DFT results

HSE06 on r2SCAN geometries gives an O atom (bonded to 3 In and 1 Zn; 3.41 Å from the defect) at an O vacancy holding one H (charge +1; as H on metal; the missing O was bonded to 2 In and 2 Zn; nearest metals Zn at 2.0 Å, In at 2.3 Å, In at 2.3 Å, Zn at 3.0 Å and Zn at 3.1 Å) in amorphous In-Ga-Zn oxide (In:Ga:Zn = 2:1:3) (remark: such values missed their lab check; a learned potential made the glass) an oxygen-17 quadrupolar coupling C_Q of 2.28 MHz.
LAK on r2SCAN geometries predicts that an O atom (bonded to 3 Ga; 3.63 Å from the defect) at interstitial H (charge +1; as a hydroxyl; nearest metals Ga at 2.5 Å, Ga at 2.6 Å, Ga at 3.1 Å, Ga at 3.4 Å and Ga at 3.5 Å) in amorphous Ga-Zn oxide (Ga:Zn = 5:1) (remark: such values missed their lab check; a learned potential made the glass) has an oxygen-17 quadrupolar coupling C_Q of 5.64 MHz.
r2SCAN with semicore states gives an O atom (bonded to 1 In and 3 Zn at 1.95 to 2.19 Å) in a-InZnO (In:Zn = 2:1) (defect-free, quenched sample 4) (remark: such values missed their lab check; a learned potential made the glass) an oxygen-17 quadrupolar coupling C_Q of 3.28 MHz.
r²SCAN predicts that an O atom (bonded to 1 Ga and 2 Zn; 2.84 Å from the defect) at an O vacancy (charge 0; the missing O was bonded to 1 Ga and 3 Zn; nearest metals Zn at 1.6 Å, Ga at 1.6 Å, Zn at 1.8 Å, Ga at 3.0 Å and Zn at 3.0 Å) in a-GaZnO (Ga:Zn = 1:1) (remark: such values missed their lab check; a learned potential made the glass) has an oxygen-17 quadrupolar coupling C_Q of 4.97 MHz and an electric field gradient asymmetry parameter of 0.63.
HSE06 on r2SCAN geometries gives an O atom (bonded to 2 Ga and 1 Zn; 2.99 Å from the defect) at an O vacancy (charge 0; the missing O was bonded to 3 Ga; nearest metals Ga at 1.5 Å, Ga at 1.9 Å, Ga at 2.2 Å, Ga at 3.1 Å and Zn at 3.4 Å) in a-GaZnO (Ga:Zn = 2:1) (remark: such values missed their lab check; a learned potential made the glass; includes a lasting rearrangement of the glass) an oxygen-17 quadrupolar coupling C_Q of 5.99 MHz.
LAK on r2SCAN geometries predicts that an O atom (bonded to 1 Ga and 3 Zn; 3.02 Å from the defect) at interstitial H (charge -1; as a hydroxyl; nearest metals Zn at 2.4 Å, Zn at 2.4 Å, Zn at 2.5 Å, Ga at 2.6 Å and Zn at 2.8 Å) in a-GaZnO (Ga:Zn = 1:5) (remark: such values missed their lab check; a learned potential made the glass; metals trap two of the electrons, and in HSE06 such forms are almost never as stable as charge +1) has an oxygen-17 quadrupolar coupling C_Q of 4.54 MHz.
LAK on r2SCAN geometries gives an O atom (bonded to 2 In, 1 Ga and 1 Zn; to 1 In, 1 Ga and 1 Zn without the defect; 3.53 Å from the defect) at an O vacancy with one H 2.5 Å away (charge -1; as H on metal; the missing O was bonded to 1 In and 2 Zn; the metals nearest to the vacant site are Zn at 1.2 Å, In at 1.9 Å, Zn at 2.8 Å, Ga at 3.1 Å and Ga at 3.4 Å) in low-density amorphous InGaZnO4 (5.24 g/cm³) (remark: such values missed their lab check; a learned potential made the glass; metals trap two of the electrons, and in HSE06 such forms are almost never as stable as charge +1; the sign means little, as η is near 1) an oxygen-17 quadrupolar coupling C_Q of 2.14 MHz.
LAK on r2SCAN geometries predicts that an O atom (bonded to 2 Ga and 2 Zn at 1.87 to 2.50 Å) in a-InGaZnO (In:Ga:Zn = 1:4:1) (defect-free, quenched sample 7) (remark: such values missed their lab check; a learned potential made the glass) has an oxygen-17 quadrupolar coupling C_Q of 4.21 MHz.